crystal, case, functional, remark, "polymorph energy of the bulk from which the slab was cut, measured from the monoclinic (P21/c) bulk [meV per cation]"
Pbcn ZrO2 (111) slab in vacuum (5 cation layers), "indexed on a 5.0 × 5.6 × 5.2 Å cell, with 4 H2O taken up on each face per 48 Å² cell", LDA on r2SCAN+rVV10 geometries, not checked against measurements, 198.1